Calculated properties

Task: estimate the HSE06-D3(BJ)//r²SCAN+rVV10 result for the reaction O-Ni(dmap)* + H2O → O-Ni(OH)* + Hdmap (co-reactant's ligand exchange; following O-H* + Ni(dmap)2 → O-Ni(dmap)* + Hdmap; the grafted Ni is bonded to one O of the surface; dmap = 1-dimethylamino-2-propoxo) on α-cristobalite SiO2(101) with single silanols (one OH per surface Si) at 4.9 per nm² (1.63 nm² cell) (remark: r2SCAN+rVV10 missed its lab check on barriers; a higher saddle may lie on the way; the reference surface isn't in its lowest form; the reference surface relaxed to a lower form).
Answer: activation barrier (from the adsorbed state) 0.56 eV, transition-state energy (relative to the separated reactants) -0.22 eV, reverse barrier (from the adsorbed products) 0.06 eV and overall barrier (largest rise from any state to a later one, desorption included) 1.98 eV

Q: What does HSE06-D3(BJ)//r²SCAN+rVV10 give for the etch step (*Si)2(*SiH)Si(NH2) + HCl(g) → (*Si)2(*SiH)SiCl + NH3(g) (HCl replacing NH2) on Si(100)-(2×1) fully covered by NH2–Si–Si–H dimers, all oriented the same way within the row (1.18 nm² cell) (remark: r2SCAN+rVV10 missed its lab check on barriers; a higher saddle may lie on the way; a proton is already shared or passed in the adsorbed state; the saddle covers only a later part of the step)?
A: The activation barrier (from the adsorbed state) is 0.38 eV.

Q: What does HSE06-D3(BJ)//r²SCAN+rVV10 give for the reaction Ta-N-H* + Ti(NMe2)4 → Ta-N-Ti(NMe2)3* + HNMe2 (next cycle's ligand exchange; following N-H* + TaCl5 → N-TaCl4* + HCl and then N-TaCl4* + NH3 → N-TaCl3(NH2)* + HCl and then N-TaCl3(NH2)* + NH3 → N-TaCl2(NH2)2* + HCl and then N-TaCl2(NH2)2* + NH3 → N-TaCl(NH2)3* + HCl and then N-TaCl(NH2)3* + NH3 → N-Ta(NH2)4* + HCl; the grafted Ta is bonded to one NH of the surface) on β-Si3N4(0001) with NH2 at 6.0 × 10¹⁴ cm⁻² and NH at 6.0 × 10¹⁴ cm⁻² (1.50 nm² cell) (remark: r2SCAN+rVV10 missed its lab check on barriers; a lower path may exist; other bonds change too)?
A: The activation barrier (from the start of the path) is 0.66 eV, the transition-state energy (relative to the separated reactants) is -0.45 eV, the reverse barrier (from the adsorbed products) is 0.55 eV and the overall barrier (largest rise from any state to a later one, desorption included) is 0.75 eV.

Q: What does r²SCAN+rVV10 give for the reaction C3H8(g) → CH(CH3)2* + H* (dissociative adsorption; CH(CH3)2 goes to the Al atom and H to the N atom) at two bonded surface atoms (bare Al and bare N) on clean (10-10)-oriented AlN surface (1.23 nm² cell) (remark: this method missed its lab check on barriers)?
A: The activation barrier (from the adsorbed state) is 0.84 eV, the transition-state energy (relative to the separated reactants) is 0.24 eV, the reverse barrier is 1.83 eV and the overall barrier (largest rise from any state to a later one) is 0.84 eV.